Simulation summary

CoCu2Al2 in I4mm by r2SCAN+rVV10 => computed band gap E_g 0.00 eV
Ga3AlY2La2 in P-4m2 by PET-OMAD-S (machine-learned potential) => mean atomic volume 23.9 A^3/atom
Ta2CSeTe in P3m1, P incorporated on the C sublattice, 1 in 7 by MVS => density of electronic states g(E) within roughly 0.4 eV on either side of the Fermi level 0.239 states/eV per atom
AgMo5 (100) surface in C2/m, 7.7 Å film by BEEF-vdW (remark: doubtful: it includes the strain energy of another functional's geometry) => γ_surf 2.53 J/m2
Rh7ScCa2P3 in I-4m2, Y incorporated on the Ca sublattice, 1 in 4 by r2SCAN => ΔE_sub -1.09 eV
Ba2IrO4 in I4/mmm, F substituting for O (next to 1 Ir), 1 in 20 by PBEsol => ΔE_sub -1.28 eV
Y4SnC2Bi in P-6m2 by MACE-MPA-0 (machine-learned potential) => heat of formation -0.60 eV per atom
TiTlCs2Br6 in I4/mmm, Se incorporated on the Br sublattice, 1 in 18 by HSE06 => computed HOMO-LUMO gap 2.331 eV, total magnetization of the cell 2 μ_B, largest single-site spin moment (m_max) 0.912 μ_B
In3Ga3B2As8 in Pm, Zn substituting for In (site 1 of 3), 1 in 6 by HSE06 => computed largest E_g near the Fermi energy 0.280 eV, computed HOMO-LUMO gap 0.000 eV
AlRbCs2Cl6 in Fm-3m, Sr incorporated on the Rb sublattice, 1 in 4 by r2SCAN => a-axis length 10.83 Å, average of the 6 shortest interatomic distances from the doping site 2.912 Å, relative change in mean atomic volume -0.392 %
Ni3CoLa4O10 in P-1 by PBEsol => density of electronic states g(E) within roughly 0.4 eV on either side of the Fermi level 0.371 states/eV per atom, spin polarisation of the electronic states near the Fermi level -62.54 %, largest single-site spin moment (m_max) 1.133 μ_B, energy relative to the composition-weighted average of La2Ni2O5 and La2Co2O5 in their C2/c forms 12.82 meV per atom
Zn5Pd (110) surface in Amm2, 3.5 Å film by PET-OMat-S (machine-learned potential) => γ_surf 0.80 J/m2